| compound | theory | remark | result |
|---|---|---|---|
| protolytic ligand exchange Al(CH3CH(CH3)O)(CH3)2 + CH3OH → Al(CH3O)(CH3)2 + CH3CH(CH3)OH in the gas phase | transition-state theory with Eckart tunneling on r²SCAN-D4//ωB97X-D3(BJ) | the same calculation in ωB97M-V missed its lab check on rates; overstated, as the saddle lies below the reactants | log10 of the rate constant in cm³ molecule⁻¹ s⁻¹ (100 °C, high-pressure limit) -9.6; log10 of the rate constant in cm³ molecule⁻¹ s⁻¹ (200 °C, high-pressure limit) -9.5; log10 of the rate constant in cm³ molecule⁻¹ s⁻¹ (300 °C, high-pressure limit) -9.5; log10 of the rate constant in cm³ molecule⁻¹ s⁻¹ (400 °C, high-pressure limit) -9.9 |
| the gas-phase protolysis WH(CH3)5 + H2 → WH2(CH3)4 + CH4 | transition-state theory with Eckart tunneling on ωB97M-V//ωB97X-D3(BJ) | this method missed its lab check on rates | log10 of the rate constant in cm³ molecule⁻¹ s⁻¹ (100 °C, high-pressure limit) -17.2; log10 of the rate constant in cm³ molecule⁻¹ s⁻¹ (200 °C, high-pressure limit) -16.2; log10 of the rate constant in cm³ molecule⁻¹ s⁻¹ (300 °C, high-pressure limit) -15.6; log10 of the rate constant in cm³ molecule⁻¹ s⁻¹ (400 °C, high-pressure limit) -15.1 |
| gas-phase ligand exchange MoCp2Cl2 + AlCl3 → MoCpCl3 + AlCpCl2 | transition-state theory with Eckart tunneling on PBE0-D3(BJ)//ωB97X-D3(BJ) | not checked against measurements; one step's saddle wasn't found in DFT; needs a change of spin, so may be far slower; another path, which needs no crossing of spins, may set the rate; the pair may be trapped as a complex | log10 of the rate constant in cm³ molecule⁻¹ s⁻¹ (100 °C, triplet path, high-pressure limit) -20.5; log10 of the rate constant in cm³ molecule⁻¹ s⁻¹ (200 °C, triplet path, high-pressure limit) -19.3; log10 of the rate constant in cm³ molecule⁻¹ s⁻¹ (300 °C, triplet path, high-pressure limit) -18.5; log10 of the rate constant in cm³ molecule⁻¹ s⁻¹ (400 °C, triplet path, high-pressure limit) -17.9 |
| the gas-phase protolysis Ti(CH3O)Br3 + CH3OH → Ti(CH3O)2Br2 + HBr | transition-state theory with Eckart tunneling on PW6B95-D3(BJ)//ωB97X-D3(BJ) | the same calculation in ωB97M-V missed its lab check on rates | log10 of the rate constant in cm³ molecule⁻¹ s⁻¹ (100 °C, high-pressure limit) -17.3; log10 of the rate constant in cm³ molecule⁻¹ s⁻¹ (200 °C, high-pressure limit) -16.6; log10 of the rate constant in cm³ molecule⁻¹ s⁻¹ (300 °C, high-pressure limit) -16.2; log10 of the rate constant in cm³ molecule⁻¹ s⁻¹ (400 °C, high-pressure limit) -15.8 |
| the gas-phase abstraction ScCp2Cl + H → ScCp2 + HCl | transition-state theory with Eckart tunneling on ωB97M-V//ωB97X-D3(BJ) | not checked against measurements | log10 of the rate constant in cm³ molecule⁻¹ s⁻¹ (100 °C, high-pressure limit) -14.6; log10 of the rate constant in cm³ molecule⁻¹ s⁻¹ (200 °C, high-pressure limit) -13.7; log10 of the rate constant in cm³ molecule⁻¹ s⁻¹ (300 °C, high-pressure limit) -13.1; log10 of the rate constant in cm³ molecule⁻¹ s⁻¹ (400 °C, high-pressure limit) -12.6 |
| gas-phase proton-transfer reaction SiBr2(OCH3)2 + CH3OH → SiBr(OCH3)3 + HBr | transition-state theory with Eckart tunneling on ωB97M-V//ωB97X-D3(BJ) | this method missed its lab check on rates | log10 of the rate constant in cm³ molecule⁻¹ s⁻¹ (100 °C, high-pressure limit) -21.5; log10 of the rate constant in cm³ molecule⁻¹ s⁻¹ (200 °C, high-pressure limit) -20.1; log10 of the rate constant in cm³ molecule⁻¹ s⁻¹ (300 °C, high-pressure limit) -19.2; log10 of the rate constant in cm³ molecule⁻¹ s⁻¹ (400 °C, high-pressure limit) -18.5 |
| gas-phase proton-transfer reaction B(CH3)(OCH3)2 + CH3OH → B(OCH3)3 + CH4 | transition-state theory with Eckart tunneling on PBE0-D3(BJ)//ωB97X-D3(BJ) | the same calculation in ωB97M-V missed its lab check on rates | log10 of the rate constant in cm³ molecule⁻¹ s⁻¹ (100 °C, high-pressure limit) -32.6; log10 of the rate constant in cm³ molecule⁻¹ s⁻¹ (200 °C, high-pressure limit) -29.0; log10 of the rate constant in cm³ molecule⁻¹ s⁻¹ (300 °C, high-pressure limit) -26.5; log10 of the rate constant in cm³ molecule⁻¹ s⁻¹ (400 °C, high-pressure limit) -24.7 |
| gas-phase abstraction Ti(CH3)2Cp2 + O → Ti(CH2)(CH3)Cp2 + OH | transition-state theory with Eckart tunneling on PW6B95-D3(BJ)//ωB97X-D3(BJ) | not checked against measurements | log10 of the rate constant in cm³ molecule⁻¹ s⁻¹ (100 °C, high-pressure limit) -10.1; log10 of the rate constant in cm³ molecule⁻¹ s⁻¹ (200 °C, high-pressure limit) -10.5; log10 of the rate constant in cm³ molecule⁻¹ s⁻¹ (300 °C, high-pressure limit) -10.7; log10 of the rate constant in cm³ molecule⁻¹ s⁻¹ (400 °C, high-pressure limit) -10.9 |
| gas-phase ligand exchange between Rh(CH2CHCH2)3 and TiCl4 to form Rh(CH2CHCH2)2Cl and Ti(CH2CHCH2)Cl3 | transition-state theory with Eckart tunneling on PBE0-D3(BJ)//ωB97X-D3(BJ) | not checked against measurements; part of the path wasn't followed, so the barrier may be higher; a lower saddle may exist | log10 of the rate constant in cm³ molecule⁻¹ s⁻¹ (100 °C, high-pressure limit) -24.1; log10 of the rate constant in cm³ molecule⁻¹ s⁻¹ (200 °C, high-pressure limit) -22.4; log10 of the rate constant in cm³ molecule⁻¹ s⁻¹ (300 °C, high-pressure limit) -21.3; log10 of the rate constant in cm³ molecule⁻¹ s⁻¹ (400 °C, high-pressure limit) -20.4 |
| gas-phase proton-transfer reaction SiCl4 + CH3SH → SiCl3SCH3 + HCl | transition-state theory with Eckart tunneling on r²SCAN-D4//ωB97X-D3(BJ) | the same calculation in ωB97M-V missed its lab check on rates | log10 of the rate constant in cm³ molecule⁻¹ s⁻¹ (100 °C, high-pressure limit) -29.7; log10 of the rate constant in cm³ molecule⁻¹ s⁻¹ (200 °C, high-pressure limit) -26.3; log10 of the rate constant in cm³ molecule⁻¹ s⁻¹ (300 °C, high-pressure limit) -24.1; log10 of the rate constant in cm³ molecule⁻¹ s⁻¹ (400 °C, high-pressure limit) -22.6 |
| gas-phase ligand exchange between Ga(CH3)3 and BBr3 to form Ga(CH3)2Br and BBr2CH3 | transition-state theory with Eckart tunneling on PW6B95-D3(BJ)//ωB97X-D3(BJ) | not checked against measurements | log10 of the rate constant in cm³ molecule⁻¹ s⁻¹ (100 °C, high-pressure limit) -18.1; log10 of the rate constant in cm³ molecule⁻¹ s⁻¹ (200 °C, high-pressure limit) -17.4; log10 of the rate constant in cm³ molecule⁻¹ s⁻¹ (300 °C, high-pressure limit) -16.9; log10 of the rate constant in cm³ molecule⁻¹ s⁻¹ (400 °C, high-pressure limit) -16.5 |
| vapor-phase conversion of RhCl3 to Rh(CH3N(CH3)NH)Cl2 by protonolysis with (CH3)2NNH2 (byproduct HCl) | transition-state theory with Eckart tunneling on r²SCAN-D4//ωB97X-D3(BJ) | the same calculation in ωB97M-V missed its lab check on rates; in ωB97M-V at 300 °C it's limited by collisions, so only an upper bound; a ground state's spin is unsure; overstated, as the saddle lies below the reactants | log10 of the rate constant in cm³ molecule⁻¹ s⁻¹ (100 °C, high-pressure limit) -9.5; log10 of the rate constant in cm³ molecule⁻¹ s⁻¹ (200 °C, high-pressure limit) -9.4; log10 of the rate constant in cm³ molecule⁻¹ s⁻¹ (300 °C, high-pressure limit) -9.4; log10 of the rate constant in cm³ molecule⁻¹ s⁻¹ (400 °C, high-pressure limit) -9.4 |